DFT results

At the r2SCAN level, Eu2CuH6 (I4/mmm) shows a volume of 10 Å³/atom.